Computed values

orthorhombic Ga1 O4 V1 (space group Cmmm), in the unit cell of GaTaO4 by r2SCAN -> bulk modulus 121 GPa
Co5In2Ni (space group R3m), +2% biaxial strain in the (10-10) plane by N12 -> net magnetic moment μ 1.0 μB per atom